Computed values

Within HSE06 (relaxed in HSE06), F on O's site in amorphous In-Zn oxide (In:Zn = 1:2) (remark: a learned potential made the glass; not checked against measurements; some sites trap no further electrons; some of its traps are shallow in r2SCAN, and may ionise in a larger cell) is found to have a standard deviation among sites of the thermodynamic charge transition level (+1/-1) of 0.42 eV. Within ωB97M-V//r2SCAN+rVV10, the reaction Zr(HCOO)3* + F* → Zr vacancy + ZrF(HCOO)3(g) at a top Zr atom (originally bonded to already come out onto the surface, 6.4 Å from its site, and has 6 F) on fluorine-terminated m-ZrO2(-111) with a F surface density of 18.0 nm⁻² (with surface reconstruction, 1.33 nm² surface cell) (remark: not checked against measurements; includes a rearrangement of the surface; the surface has many rebuilt forms, and lower ones may exist; the surface is metastable, as it has a lower form) is found to have an energy change on desorption of the etch product of 3.95 eV. a 5-atom In cluster on a single sheet of h-BN (no chemical reaction with the support) was studied in rev-vdW-DF2 (remark: the same calculation in r2SCAN+rVV10 missed its lab check), where its energy of the heaped or upright form less the flat-lying form equals 0.03 eV. Within transition-state theory on ωB97M-V//r2SCAN+rVV10, the reaction N-H* + Hf(NMe2)4 → N-Hf(NMe2)3* + HNMe2 (first ligand exchange) on amorphous Si3N4 with 4.3 NH2 and 4.3 NH per nm² (1.16 nm² cell) (remark: r2SCAN+rVV10 missed its lab check on barriers; a more strongly bound state lies off this path; its edge-sharing tetrahedra may be unusually reactive; one patch of a glass that a learned potential made) is found to have a log k (base 10, s⁻¹) referenced to the adsorbed state, T = 100 °C of 7.1, a log k (base 10, s⁻¹) referenced to the adsorbed state, T = 200 °C of 8.2, a log k (base 10, s⁻¹) referenced to the adsorbed state, T = 300 °C of 8.9 and a log k (base 10, s⁻¹) referenced to the adsorbed state, T = 400 °C of 9.5. an interstitial Ru atom in OSG (SiCOH) with two methyl groups per three Si atoms (q = +1 e, averaged over the simulation cells) was studied in DFT-r2SCAN (remark: the glass is a bond-switching model), where its Bader net charge qB of Ru at the top of the migration barrier equals 0.77 e, its saddle-point net spin moment for migration equals 3 Bohr magnetons, its first-neighbor distance of Ru at the saddle point for migration equals 2.05 angstrom and its transition-state strain energy of the glass matrix for migration equals 0.45 eV. The H–vacancy complex (H_i–V_Ga) in GaInO4Zn (space group P2/m, #10) (Ga and Zn ordered in rows, charge -1, spin 1/2, about C1 symmetry, nucleus: In with 6 O at 2.12 to 2.26 Å, 4.76 Å from the atom with the most spin) was studied in DFT-HSE06 (remark: this charge is never the stable one; the isotropic part lacks core polarization), where its A(¹¹⁵In) principal value (smallest in magnitude) equals -11.6 MHz, its ¹¹⁵In A-tensor principal component (middle in magnitude) equals -12.7 MHz and its principal ¹¹⁵In hyperfine coupling constant of largest magnitude equals -12.8 MHz. the reaction NHNH* → NHN* + H* on Ir(211) was studied in RPBE//rev-vdW-DF2 (remark: not checked against measurements), where its reaction energy for separately adsorbed reactants and products equals -0.13 eV. solid Ga(iPr-guan)(NMe2)2 (molecular solid, space group: P21/c, formula units per primitive cell: 4) was studied in r2SCAN-D4//rev-vdW-DF2 (remark: the same calculation in rev-vdW-DF2 missed its lab check on differences between like compounds), where its sublimation energy at 0 K without ZPE equals 108.2 kJ/mol, its estimated sublimation enthalpy ΔH_sub at 298 K (static ΔE_sub − 2RT) equals 103.3 kJ/mol and its static sublimation energy (D4 dispersion term only) equals 68.4 kJ/mol. Within transition-state theory on PBE0-D3(BJ), the gas-phase reaction SiMeCl3 + NH3 → SiCl3(NH2) + CH4 (remark: not checked against measurements; the barrier from the reactants' complex may be much higher) is found to have a log10 k_eff (s⁻¹) per molecule at 100 Pa co-reactant pressure and 200 °C of -18.9, a log10 k_eff (s⁻¹) per molecule at 100 Pa co-reactant pressure and 300 °C of -15.2 and a log10 k_eff (s⁻¹) per molecule at 100 Pa co-reactant pressure and 400 °C of -12.5. An O vacancy (charge +1; the missing O was bonded to 1 In, 1 Ga and 1 Zn; nearest metals In at 2.3 Å, Zn at 2.3 Å, Ga at 2.6 Å, Zn at 3.2 Å and Ga at 3.6 Å) in amorphous multicomponent oxide with In, Ga and Zn cations in a mole ratio of 1:3:2 was studied in LAK on r2SCAN geometries (remark: not checked against measurements; a learned potential made the glass; it may ionize in a larger cell; this form is never the stable one in HSE06), where its rms width of the whole ESR spectrum from In, Ga and H hyperfine coupling equals 225.5 mT, its standard deviation of the full EPR spectrum due to In, Ga and H hyperfine splittings excluding the largest-contributing nucleus equals 16.0 mT and its normalized participation ratio of the spin density (~170-atom cell) equals 0.053. gaseous HfBr(NMe2) (name: bromo(dimethylamido)hafnium) was studied in CCSD(T)//ωB97X-D3(BJ) (remark: not checked against measurements; spin-contaminated), where its vertical photodetachment energy of the anion equals 0.89 eV. Ge–Si bond oxidation in Ge(SiH3)2F-SiH3 (SiGe model cluster) by aqueous HO2⁻ (stepwise oxidative pathway, 1 M etchant, 3 added explicit waters) was studied in ωB97M-V/C-PCM//B3LYP-D4 (remark: this method missed its lab check; the change with temperature is unreliable; ωB97M-V's barriers for Ge and SiGe are far above those from measured etch rates), where its log10 of the reaction rate per bond in 1/s from the Eyring equation at 80 °C with 1 M etchant equals 8.1. L10 PtZn was studied in optB88-vdW//rev-vdW-DF2 (remark: not checked against measurements), where its heat of formation equals -0.56 eV/atom. Within r2SCAN-D4//ωB97X-D3(BJ), the gas-phase dissociative electron attachment e⁻ + Ag(NH3) → Ag⁻ + NH3 (remark: not checked against measurements) is found to have a thermochemical reaction threshold ΔE(0 K) of -0.90 eV. N on O's site in rutile SnO2 (space group P42/mnm) (charge +3, spin 1, about C1 symmetry, nucleus: Sn with 6 O at 1.98 to 2.31 Å, 2.99 Å from the atom with the most spin) was studied in PBEsol on HSE06 geometries (remark: this charge is never the stable one; the isotropic part lacks core polarization), where its Fermi contact term of the ¹¹⁹Sn hyperfine interaction equals -132 MHz and its anisotropic ¹¹⁹Sn hyperfine coupling constant b (A∥ = a + 2b) equals -10.5 MHz. Within r2SCAN+rVV10, zinc blende GaN with Zn on 4.17% of the cation sites and Hf on 4.17% of the cation sites (stress-free, one quasi-random Ga44Zn2Hf2N48 cell) (remark: not checked against measurements) is found to have a ΔE vs. wurtzite (B4) of 24.8 meV per formula unit. Zr on Si's site next to interstitial H in alpha-quartz SiO2 (space group P3221) (charge -1, atom: O with 1 Si at 1.63 Å and 1 Zr at 2.00 Å, 2.0 Å from the defect) was studied in DFT-r2SCAN, where its ground-state partial charge on oxygen from Bader analysis equals -1.44 e and its Bader charge difference Δq of O (defective minus pristine crystal) equals 0.18 e. Within rev-vdW-DF2 on r2SCAN+rVV10 geometries, isolated Na atom on a suspended pristine 1H-WS2 monolayer (remark: not checked against measurements) is found to have a through-plane migration barrier across the sheet from the landing site of 8.79 eV. wurtzite-structure Al0.67Sc0.33N with 16.7% of its cation sites occupied by In (zero stress, single Al24Sc16In8N48 SQS, homogeneous polarization switching via the nonpolar h-BN-like phase) was studied in DFT-r2SCAN (remark: not checked against measurements), where its activation barrier for ferroelectric switching equals 133.8 meV per formula unit, its ΔE(reversed − initial), same dopant site occupancy equals 2.3 meV per formula unit and its Psp (half the switching charge along c) equals 109.5 μC/cm². Within harmonic transition-state theory on RPBE//rev-vdW-DF2, the reaction Co(PF3)* → Co* + PF3* on Co(0001) (remark: no saddle, as the path falls straight to the products) is found to have a log10 of the reverse rate constant in s⁻¹ at 300 °C, per site at unit coverages of 11.2. Within B2GP-PLYP-D3(BJ)//ωB97X-D3(BJ), dissociative electron attachment to gas-phase WCl3(OH) yielding Cl⁻ and WCl2(OH) (remark: not checked against measurements) is found to have a thermochemical reaction threshold ΔE(0 K) of 0.32 eV. Within optB88-vdW//rev-vdW-DF2, Ni(cyclo[CCHCHCHCH])Cp adsorbed on Al/Ni-terminated NiAl(110) (remark: the same calculation in rev-vdW-DF2 missed its lab check) is found to have an E_f [reference phases: Ni(s), CH4(g), H2(g)] of 11.11 eV. Within r2SCAN+rVV10, one NH3 molecule in B/P co-doped amorphous silica (3 B and 2 P per 14 Si, Si28B6P4O75 supercell) (at the saddle point in the ring of 8 Si, 1 B, 2 P and 11 O atoms forming one cell's bottleneck, centered 2.25 Å from the closest atom of the undeformed glass, with a closest contact of 2.10 Å between H and O) (remark: the glass is a bond-switching model; the barrier is only a lower bound for its path; a lower path may be missing) is found to have a guest harm. vib. freq. (7th highest, glass fixed) of 450 cm^-1, a guest harm. vib. freq. (8th highest, glass fixed) of 270 cm^-1, a guest harm. vib. freq. (9th highest, glass fixed) of 250 cm^-1, a guest harm. vib. freq. (10th highest, glass fixed) of 180 cm^-1 and a guest harm. vib. freq. (11th highest, glass fixed) of 160 cm^-1. An O atom (bonded to 2 In and 1 Zn at 1.85 to 2.14 Å) in amorphous multicomponent oxide with In, Ga and Zn cations in a mole ratio of 2:3:1 (quenched, defect-free, sample ID 1) was studied in DFT-r2SCAN (remark: such values missed their lab check; a learned potential made the glass), where its ¹⁷O quadrupole coupling constant (C_Q) equals 3.13 MHz and its asymmetry ηQ of the quadrupole coupling tensor equals 0.33. Re on Si's site in diamond cubic Si (space group Fd-3m) (charge +1, spin 1, about Td symmetry, nucleus: Si with 4 Si at 2.35 to 2.36 Å, 4.54 Å from the atom with the most spin, mean of 12 alike) was studied in DFT-HSE06 (remark: a mean over unlike nuclei or directions), where its Voronoi atomic spin population ρ equals 0.001 electrons. Within PBEsol + transition-state theory with r2SCAN vibrations, ZrSi2 (space group Cmcm) (0.2 at.% excess Zr) (remark: the same calculation in r2SCAN missed its lab check on diffusion in compounds; a lower path may exist) is found to have a diffusion activation energy Q in the b direction at 300 °C for net transport of entire formula units (not tracer diffusion) of 2.44 eV, a log10 of the mass-transport (not tracer) diffusion coefficient of whole formula units in cm²/s at 100 °C along the b axis of -37.3, a log10 of the mass-transport (not tracer) diffusion coefficient of whole formula units in cm²/s at 300 °C along the b axis of -25.6 and a log10 of the mass-transport (not tracer) diffusion coefficient of whole formula units in cm²/s at 400 °C along the b axis of -22.5. Within optB88-vdW//rev-vdW-DF2, the reaction cyclo[CCH2CHCHCHCHCHCH]* → CH2CCHCHCHCHCHCH* on Al-terminated θ-CuAl2(001) (remark: not checked against measurements) is found to have a reaction energy for separately adsorbed reactants and products of -0.76 eV. CH3CH(CH3)NC(CH3)(O)NCH(CH3)CH3* on Cu(111) was studied in RPBE//rev-vdW-DF2 (remark: the same calculation in rev-vdW-DF2 missed its lab check), where its E_form using CH4, NH3, H2O and H2 gases as references equals 12.08 eV. the post-reaction complex of the ligand exchange TiI4 + AlCl3 → TiClI3 + AlCl2I in the gas phase (multiplicity: singlet) was studied in ωB97X-D3(BJ), where its ΔS(298 K, 1 bar) relative to separated reactants equals -158.4 J/(mol K), its d(Ti–Cl) of the additional bond between the reactants equals 2.47 angstrom, its bond order (Mayer) of the additional Ti···Cl bonding interaction between the reactants equals 0.60 and its sum of Hirshfeld charges on the atoms of the first reactant equals -0.01 e. a free-standing rhombohedral (R3) HfO2(111) slab with 5 cation layers (indexed on a 5.1 × 5.1 × 5.1 Å cell, 1×2 cell, with 1 × (O²⁻ added on the positive face and O²⁻ taken off on the negative face) per 88 Å² cell, faces named by its polarization as cut) was studied in PBEsol on r2SCAN+rVV10 geometries (remark: not checked against measurements; the film left that phase as it relaxed, and what it became depends on the search; rough, as the bare film leaves this phase), where its energy change relative to the bare film per pair of surface charges added (negative = favorable) equals -1.006 eV. Within RPBE on rescaled rev-vdW-DF2 geometries, substitutional Sn at the Co site 0.1 Å below the Co/Si-terminated CoSi(100) surface (Sn displaced from the lattice site after relaxation) (remark: the same calculation in rev-vdW-DF2 missed its lab check on pure metals; metastable, as the impurity lies lower away from the site) is found to have an energy of segregation from the corresponding site 4.3 Å deep to this site (negative if favorable) of -4.34 eV. Within LAK on r2SCAN geometries, heavily doped SiGe (F-43m) with 1.56% substitution of Si by Bi ([Bi] = 3.7×10²⁰ cm⁻³) (chemically ordered alloy, periodic neutral impurities, r2SCAN lattice of the undoped host, spin-orbit coupling neglected) (remark: not checked against measurements) is found to have a height of the Fermi level above the conduction band bottom in the undoped crystal with the same free-electron density and a uniform neutralising background of 0.145 eV.